Simulation summary

HSE06 on r2SCAN geometries predicts that an O atom (bonded to 2 In and 2 Ga; 3.29 Å from the defect) at interstitial H (charge -1; as H on metal; nearest metals In at 1.8 Å, In at 2.1 Å, Zn at 2.2 Å, Zn at 2.8 Å and Ga at 3.0 Å) in amorphous indium gallium zinc oxide with an atomic ratio of In:Ga:Zn = 4:1:1 (remark: such values missed their lab check; a learned potential made the glass; the structure isn't a minimum in HSE06; usually not the lowest form at this charge) has a quadrupole coupling C_Q of ¹⁷O of -2.68 MHz. r2SCAN+rVV10 predicts that a shorted parallel-plate capacitor made of (0001)-oriented WZ Al0.67Sc0.33N and (111)-oriented, titanium-terminated TiN electrodes (film thickness 12 cation planes, less abundant cation ordered in zigzag chains, rock-salt-structured TiN strained in-plane to match the film, atomically sharp interfaces, single-domain state) (remark: not checked against measurements; the electrode is strained by up to 5.6%) has an out-of-plane zero-field polarization of the structure in the film's middle (counted from the layered hexagonal structure) of 110.5 μC/cm², an electric displacement field in the film's middle of 112.5 μC/cm² and an out-of-plane strain in the film's middle (relative to the bulk at the same in-plane lattice) of 0.5 %. transition-state theory on r2SCAN+rVV10 predicts that the reaction O-H* + CoCp(CO)2 → O-Co(CO)2* + CpH (CoCp(CO)2 = dicarbonyl(cyclopentadienyl)cobalt) at a full inhibitor layer of bis(dimethylamino)dimethylsilane (bound by SiMe2(NMe2)2 + H* → SiC4H12N* + C2H7N; 0.7 per nm²) on methylated amorphous SiO2 (a model of SiOCH), with 2.8 Si-CH3 and 1.4 OH per nm² (1.45 nm² cell, gas at 10 Pa) (remark: not checked against measurements; one patch of a glass that a learned potential made; the slab may have a lower form; with estimated vibrations) has a log10 of the net rate per site in s⁻¹, ignoring competing reactions (150 °C) of -21.6, a log10 of the net rate per site in s⁻¹, ignoring competing reactions (250 °C) of -16.8 and a log10 of the net rate per site in s⁻¹, ignoring competing reactions (350 °C) of -13.8. r²SCAN predicts that an O atom (bonded to 2 In and 1 Ga at 1.86 to 2.22 Å) in amorphous In-Ga-O with In:Ga = 1:1 (undefected host, quenched structure no. 4) (remark: such values missed their lab check; a learned potential made the glass) has a quadrupole coupling C_Q of ¹⁷O of 2.89 MHz and a field-gradient asymmetry η of 0.76. HSE06 gives Se-site C in cristobalite-like GeSe2 (I-42d, #122) an emission width at 300 K (hole capture at charge -2) of 0.35 eV. DD-RSH-CAM predicts that Zn-site Au in Ga1 In1 O4 Zn1 (R3m, #160) (remark: this method missed its lab check on levels) has a zero phonon line (hole capture at charge 0) of 2.79 eV, a relaxation energy (hole capture at charge 0) of 1.37 eV, a mean phonon energy (hole capture at charge 0) of 52 meV, a lower bound on the Huang Rhys factor (hole capture at charge 0) of 26.5, a classical barrier to nonradiative capture (hole capture at charge 0) of 0.37 eV and an emission peak if radiative (hole capture at charge 0) of 1.42 eV. HSE06-D3(BJ)//r2SCAN+rVV10 with a ωB97M-V cluster correction gives the reaction Si3H8(g) → Si2H5* + SiH3* (dissociative adsorption) at the two atoms of one dimer (bare Ge and bare Ge) on otherwise H-terminated Ge(001)-(2×1) (2.56 nm² simulation cell) (remark: not checked against measurements) an adsorption energy before reaction (negative if bound) of -0.66 eV. r2SCAN ΔSCF on r2SCAN+rVV10 geometries predicts that a Cl atom (in CH3AlCl; bonded to Al, and to Ni of the surface) of reacted AlMe2Cl (split into CH3AlCl (on Ni and Si) and CH3 (on Si)) on NiSi(010) (clean surface, Pnma indexing, b = shortest axis) (at a coverage of 0.89/nm²) (remark: not checked against measurements; the thin slab distorts; the surface is metastable, as it has a lower form; other products may be lower) has a core-level Cl 2p3/2 binding-energy shift (relative to Cl bonded to Al in gaseous AlMe2Cl, after adding the adsorbate-free surface's work function) of -1.80 eV, an initial-state part of the Cl 2p3/2 shift (relative to Cl bonded to Al in gaseous AlMe2Cl, after adding the adsorbate-free surface's work function) of 0.85 eV and a final-state (screening) part of the Cl 2p3/2 shift (relative to Cl bonded to Al in gaseous AlMe2Cl, after adding the adsorbate-free surface's work function) of -2.65 eV. scalar-relativistic CCSD(T) predicts that a single gas-phase pair of neutral Na and Ta atoms (lowest-energy electronic solution found, vs. two non-interacting atoms) (remark: not checked against measurements) has an interaction energy (0.25 Å apart) of 7659.4 eV, an interaction energy (0.3 Å apart) of 4893.5 eV, an interaction energy (0.35 Å apart) of 3243.0 eV, an interaction energy (0.4 Å apart) of 2241.0 eV, an interaction energy (0.45 Å apart) of 1598.9 eV and an interaction energy (0.5 Å apart) of 1162.6 eV. HISS + transition-state theory with r2SCAN prefactors gives O-site vacancy in amorphous quaternary In–Ga–Zn–O, In:Ga:Zn = 3:1:2 (realization no. 7 of the 168-atom cell) (remark: a learned potential made the glass; not checked against measurements; the highest saddle's energy is only estimated) an activation energy of the defect's diffusivity (charge +2, 100 to 400 °C) of 1.93 eV and a log10 of the diffusivity's Arrhenius prefactor in cm²/s (charge +2, 100 to 400 °C) of -0.4. r2SCAN+rVV10 gives a free-standing (100) film of 8 cation layers cut from rutile (P42/mnm) SnO2 (bare) (remark: not checked against measurements) a surface stress along the cell's 3.20 Å edge (positive if tensile) of 4.78 N/m, a surface stress perpendicular to the cell's 3.20 Å edge (positive if tensile) of -0.24 N/m and a magnitude of the shear surface stress along the cell's 3.20 Å edge of 0.00 N/m. TASK gives Cu3Au-type HfIr3 (remark: not checked against measurements) a product ρλ of resistivity and mean free path (constant mean free path) of 8.42 ×10⁻¹⁶ Ω m². PBE0-D3(BJ)//ωB97X-D3(BJ) gives the gas-phase electron-impact dissociative ionization Ru(CO)2(NH3) + e⁻ → NH3⁺ + Ru(CO)2 + 2e⁻ (remark: not checked against measurements) a thermochemical threshold energy at 0 K of 11.44 eV. optB88-vdW//rev-vdW-DF2 predicts that cyclo[CH2CH2CH2CH2CH2CH2CHCH]* → cyclo[CH2CH2CH2CHCH2CH2CHCH]* + H* on Al-terminated θ-CuAl2(001) (remark: not checked against measurements) has a reaction energy (each species adsorbed separately) of 0.46 eV. HSE06 predicts that a N-on-Al antisite in wurtzite AlN (P6_3mc, #186) (charge -2, spin 1, about Cs symmetry, nucleus: N with 3 Al at 1.79 to 1.80 Å, 2.76 Å from the atom with the most spin, mean of 2 alike) has a principal ¹⁴N hyperfine value (smallest in size) of 4.44 MHz, a principal ¹⁴N hyperfine value (middle in size) of 4.47 MHz, a principal ¹⁴N hyperfine value (largest in size) of 8.90 MHz and a core-polarization part of the isotropic ¹⁴N hyperfine coupling of -1.26 MHz. r2SCAN+rVV10 predicts that polar orthorhombic HfO2 (space group Pca2₁) (0% biaxial strain in the (011) plane of the film) has a mean Bader charge of Hf of 2.73 e and a mean Bader charge of O of -1.37 e.